orthorhombic Mg₃Rh₂Ag₂ in Cmmm, #65 by r2SCAN => enthalpy of formation -0.31 eV/atom